{"formula": "Sr₁₀As₂Se₇", "sg": "#58", "xc": "r2SCAN", "net magnetic moment μ [μ_B/atom]": 0.00}